- triclinic NiO$_2$F$_2$ (P-1, no. 2), +2.4% uniaxial strain along [010]: r2SCAN+rVV10 minimum optical phonon frequency ω$_{min}$ at the Γ point (imaginary modes negative) 160.6 1/cm
- CuGa3P2S2 (P-4m2): r2SCANh calculated band gap E$_g$ 1.71 eV
- rhombohedral magnesium molybdenum bromide (MgMoBr$_6$) (R-3, no. 148): GGA-PBEsol enthalpy of formation -0.96 eV/atom
- trigonal intermetallic Co$_2$PdAl$_3$ (P-3m1, no. 164): r²SCAN calculated band gap E$_g$ 0.00 eV
- hexagonal lithium gold arsenide (Li$_2$AuAs) (P6$_3$/mmc, no. 194): r2SCAN+SOC enthalpy of formation -0.63 eV/atom
- HfIrAuSn (I-4m2): vdW-DF-cx calculated band gap E$_g$ 0.00 eV
- triclinic bismuth oxide (Bi$_4$O$_7$) (P-1, no. 2): r²SCAN ε(0) 34.9
- CsIrS2 (P-3m1): SevenNet-l3i5 (machine-learned potential) enthalpy of formation -0.55 eV/atom